{"compound": "orthorhombic Mn₃Cr₅Co", "space_group": "No. 44", "method": "MACE-MPA-0 (machine-learned potential)", "remark": "doubtful: the cell and its end members may not have kept one structure", "Mn₈Co–Cr₈Co mixing energy (I4/mmm endmembers as reference) [meV per atom]": 9.726}